- infinite-layer CaCuO₂, +2% isotropic strain within the (100) plane: PBEsol density of states within about 0.2 eV of the Fermi level 0.177 states/eV per atom, mean Fermi velocity 6.682 10⁵ m/s, Drude plasma energy (mean over directions) 4.295 eV, resistivity times mean free path, ρλ (mean over directions) 18.66 10⁻¹⁶ Ω m², energy relative to the unstrained cell 6.276 meV/atom, mean in-plane stress, positive in tension 4.161 GPa